DFT results

Formula  Symmetry  Case  Functional  Voronoi spin population of the atom [electrons]
4H-SiC  P63mc  Al on Si's site next to Cl on C's site, 4H polytype, charge +1, spin 1/2, on the hexagonal site of C and the hexagonal site of Si, about Cs symmetry, nucleus: Si with 3 C at 1.83 Å, 1 Cl at 2.48 Å and 3 Si at 2.62 to 2.64 Å, with the most spin  DD-PBE0 on HSE06 geometries  0.291
monoclinic hafnia  -  C-Y pair (C_O–Y_Hf), charge 0, spin 1/2, on the O site with 3 Hf at a mean 2.08 Å, about C1 symmetry, nucleus: Y with 6 O at 2.16 to 2.35 Å and 1 C at 2.83 Å, part of the defect, 2.83 Å from the atom with the most spin  r²SCAN on HSE06 geometries  0.001
ordered Hf0.5Zr0.5O2  Pc  F-W pair (F_O–W_Hf), polar orthorhombic phase, Hf and Zr in alternate (001) planes, charge -1, spin 1, on the O site with 2 Hf and 1 Zr at a mean 2.11 Å, about C1 symmetry, nucleus: Zr with 7 O at 2.04 to 2.28 Å, 3.39 Å from the atom with the most spin  PBEsol on HSE06 geometries  0.017